| crystal | symmetry | case | method | remark | result |
|---|---|---|---|---|---|
| BeAl2GeAs4 | I-42m | - | r²SCAN | - | crystal density 4.22 g cm⁻³; signed distance to the hull of all other phases (positive above) 25 meV/atom; cohesive energy 3.70 eV per atom |
| Ni7Nb16VO48 | C2 | - | r2SCAN+U | the magnetic order is undecided | net magnetization 0.2 μB/atom |
| Pd3Pb3Bi4 | I422 | (001) surface plane | r2SCAN+rVV10 | - | surface energy per unit area 0.6 J/m² |
| skutterudite Co2Ge3Te3 | R-3 | - | rev-vdW-DF2 | - | crystal density 7.14 g cm⁻³; signed distance to the hull of all other phases (positive above) -17 meV/atom |
| CeOsSi | P4/nmm | - | r²SCAN | the magnetic order is undecided | site magnetic moment (max.) 0.81 Bohr magnetons; Js 0.00 T; absolute DOS spin polarization at EF 0.00 %; energy of the lowest non-ferromagnetic order relative to the ferromagnetic state -2 meV per magnetic atom |
| Ti3InB | Pm-3m | - | r²SCAN | - | net magnetization 0.0 μB/atom |
| LaIn3(BO3)4 | R-3 | - | HSE | - | calculated band gap including spin-orbit coupling 4.91 eV; crystal density 5.29 g cm⁻³; signed distance to the hull of all other phases (positive above) 12 meV/atom |
| SrTaF7 | P2_1/m | - | r²SCAN | - | incompressibility 59 GPa |